DFT results

GGA-PBE predicts that MgZn₃O₄(010) (space group Amm2) (thickness t = 11.9 Å) has a valence band maximum below the vacuum level of 5.87 eV.